Computed values

According to PET-OMAD-S+D3(BJ) (machine-learned potential), AlGa<sub>2</sub>N<sub>3</sub> (P3m1) (ordered P3m1 structure with 17% unlike-atom pairs) has an energy relative to the P3m1 ordering with 33% unlike pairs of -0.090 meV atom⁻¹.
According to SevenNet-l3i5 (machine-learned potential), Cd<sub>2</sub>MgSe<sub>3</sub> (P3m1) (ordered P3m1 structure with 17% unlike-atom pairs) has an energy relative to the P3m1 ordering with 33% unlike pairs of -1.188 meV atom⁻¹.